First-principles data

1. Pd2Cu13 [P-1], biaxial ε_∥ = +3%, (001) plane: HSE06 computed band gap 0.00 eV
2. C5H5ClIP [P21/m]: r2SCAN+D3(BJ)-ATM computed band gap 3.26 eV
3. Mn5Ru [P-62m]: r2SCAN+rVV10 volume 10.9 Å³/atom
4. In2Al2Ga2Te5Se [Cm]: HSE06+D3 volume 32.0 Å³/atom
5. Zr2S3Se [Fmm2], at 4 GPa: OFR2 density of states within about 0.2 eV of the Fermi level 0.438 states/eV per atom
6. SrCuCrS3 [P21/m], spins up-up-down-down: HSE06 largest spin moment on one atom 2.930 μB
7. IrCuZnGa [I-4m2], +1.2% biaxial strain in the (001) plane: PET-OMat-S (machine-learned potential) volume 13.8 Å³/atom
8. iron digermanide (FeGe2) [P42/mnm]: SevenNet-l3i5 (machine-learned potential) formation energy -0.02 eV/atom
9. MoFeIr2 [P4/mmm], -2.4% axial strain in the [001] direction: PBEsol volume 13.2 Å³/atom
10. FeNi3Pt4 [I4/mmm]: PBEsol+DMFT largest lasting moment of a d shell in the paramagnet 2.772 μB, largest instantaneous moment of a d shell 2.962 μB
11. BaHfP2 [P4/nmm], constrained to the BaTiP2 lattice: r2SCAN computed band gap 0.00 eV
12. trirutile MgBi2O6: AM05 (remark: doubtful: the k-points may have missed a band edge, or a crossing of bands) computed smallest direct gap 0.374 eV; vs measured: band gap = 1.8 eV (approximate, n-type conducting)
13. NbIrCuAl [P42/mmc]: PBEsol formation energy -0.34 eV/atom
14. V3Mo4 [I4/mmm], +1.5% equibiaxial strain in (110), other strain components zero: PBEsol density of states within about 0.2 eV of the Fermi level 0.629 states/eV per atom, energy relative to the unstrained cell 10.50 meV/atom, mean in-plane stress, positive in tension 7.698 GPa
15. NiVGe [I4/mmm], constrained to the TiVGe lattice: r2SCAN mean distance to the nearest neighbour 2.541 Å, mean distance from the Ni site to its 5 nearest neighbours 2.582 Å
16. TiMn2Al [P4/mmm]: PBEsol lattice constant a 4.073 Å, lattice constant c 3.068 Å, density 6.028 g/cm³, mean distance to the nearest neighbour 2.549 Å